Compound & Space group & Theory & Remark & Energy of formation [eV per atom] & measured \\
\hline
orthorhombic strontium zirconium oxide SrZrO3 & Pmc2_1 & r2SCAN meta-GGA & - & -3.6 & SrZrO3 (Pnma): formation enthalpy -1767.3 kJ/mol, or -3.6634 eV/atom (298 K) \\
MoIr5 & C2/m & r²SCAN+SOC & doubtful: it includes the strain energy of another functional's geometry & -0.2 & - \\
tetragonal ordered Hf0.5Zr2.5In2 & P4/mmm & r2SCAN meta-GGA & - & -0.4 & - \\
Ag2InGaGeO6 & C2 & DFT (PBEsol) & - & -1.3 & - \\